Computed values

PBEsol on HSE06 geometries gives Sc on Al's site next to Ti on Al's site in wurtzite AlN [P63mc] (charge 0, spin 1/2, about Cs symmetry, nucleus: Al with 4 N at 1.87 to 1.89 Å, 3.23 Å from the atom with the most spin, mean of 2 alike) (remark: the isotropic part lacks core polarization) an isotropic ²⁷Al hyperfine coupling a of 2.77 MHz and an axial ²⁷Al hyperfine coupling b (A∥ = a + 2b) of 0.53 MHz.
hybrid DFT (HSE06) gives Ru on Al's site in alpha-Al2O3 [R-3c] (charge 0, spin 1/2, about C3 symmetry, nucleus: Al with 6 O at 1.85 to 1.99 Å, 3.54 Å from the atom with the most spin, mean of 3 alike) (remark: the isotropic part lacks core polarization) an isotropic ²⁷Al hyperfine coupling a of 2.86 MHz and an axial ²⁷Al hyperfine coupling b (A∥ = a + 2b) of 0.68 MHz.